| formula | system | functional | remark | energy of the crystal that it was cut from relative to the bulk monoclinic (P21/c) phase [meV per cation] |
|---|---|---|---|---|
| freestanding (100)-oriented nonpolar Pbcn ZrO<sub>2</sub> thin film with a thickness of 8 cation layers | pristine surface, indexed using lattice parameters 5.0, 5.6 and 5.2 Å | PBEsol on r2SCAN+rVV10 geometries | not checked against measurements | 159.5 |
| a free-standing (001) film of 6 cation layers cut from polar orthorhombic (Pca21) HfO2 | polar axis c, with 1 H2O taken up on each face per 26 Å² cell, faces named by its polarization as cut | r2SCAN+rVV10 | not checked against measurements | 44.8 |